{"formula": "monoclinic Ti₂Nb₂Cr₆CoNi", "sg": "P2/m, monoclinic", "xc": "MACE-MPA-0 (machine-learned potential)", "remark": "without LO-TO splitting", "highest phonon wavenumber at q = 0 (without LO–TO splitting) [cm-1]": 286}
{"formula": "SrPdCuZn", "sg": "R3m", "xc": "HSE06", "remark": "without LO-TO splitting", "highest phonon wavenumber at q = 0 (without LO–TO splitting) [cm-1]": 199}
{"formula": "CoNi12Cu3", "sg": "P4/mmm", "xc": "PET-OMat-S (machine-learned potential)", "remark": "without LO-TO splitting", "highest phonon wavenumber at q = 0 (without LO–TO splitting) [cm-1]": 285}
{"formula": "Rb2LiAuH6", "sg": "I4/mmm", "xc": "PET-MAD-S 1.6 (machine-learned potential)", "remark": "without LO-TO splitting", "highest phonon wavenumber at q = 0 (without LO–TO splitting) [cm-1]": 2128}
{"formula": "rock-salt YS", "sg": "Fm-3m", "xc": "PBEsol", "remark": "without LO-TO splitting", "highest phonon wavenumber at q = 0 (without LO–TO splitting) [cm-1]": 300}
{"formula": "cubic NbCoSi", "sg": "F-43m, cubic", "xc": "PBEsol", "remark": "without LO-TO splitting", "highest phonon wavenumber at q = 0 (without LO–TO splitting) [cm-1]": 339}
{"formula": "MgSc2Rh", "sg": "P4/mmm", "xc": "LDA", "remark": "without LO-TO splitting", "highest phonon wavenumber at q = 0 (without LO–TO splitting) [cm-1]": 252}
{"formula": "rhombohedral YSc₇N₈", "sg": "R-3m, rhombohedral", "xc": "SevenNet-0 (machine-learned potential)", "remark": "without LO-TO splitting", "highest phonon wavenumber at q = 0 (without LO–TO splitting) [cm-1]": 646}
{"formula": "Co6Ag2FeNi", "sg": "Amm2", "xc": "PET-OMat-S (machine-learned potential)", "remark": "without LO-TO splitting", "highest phonon wavenumber at q = 0 (without LO–TO splitting) [cm-1]": 264}
{"formula": "trigonal Mg₂Ga₂O₂Se₃", "sg": "P-3m1, trigonal", "xc": "SevenNet-l3i5+D3(BJ) (machine-learned potential)", "remark": "without LO-TO splitting", "highest phonon wavenumber at q = 0 (without LO–TO splitting) [cm-1]": 650}
{"formula": "rhombohedral Al₆PAs₅", "sg": "R3, rhombohedral", "xc": "GFN1-xTB (tight binding)", "remark": "without LO-TO splitting", "highest phonon wavenumber at q = 0 (without LO–TO splitting) [cm-1]": 397}
{"formula": "cubic PdIn₂", "sg": "Fm-3m, cubic", "xc": "HSE06", "remark": "without LO-TO splitting", "highest phonon wavenumber at q = 0 (without LO–TO splitting) [cm-1]": 149}
{"formula": "cubic Ca₆Sc₂O", "sg": "Fm-3m, cubic", "xc": "HISS", "remark": "without LO-TO splitting", "highest phonon wavenumber at q = 0 (without LO–TO splitting) [cm-1]": 242}
{"formula": "hexagonal BaHOI", "sg": "P6₃mc, hexagonal", "xc": "PBEsol", "remark": "without LO-TO splitting", "highest phonon wavenumber at q = 0 (without LO–TO splitting) [cm-1]": 3586}
{"formula": "cubic InBi", "sg": "Fm-3m, cubic", "xc": "HSE06", "remark": "without LO-TO splitting", "highest phonon wavenumber at q = 0 (without LO–TO splitting) [cm-1]": 89}
{"formula": "monoclinic CsHTe", "sg": "P2₁/m, monoclinic", "xc": "PBEsol", "remark": "without LO-TO splitting", "highest phonon wavenumber at q = 0 (without LO–TO splitting) [cm-1]": 2006}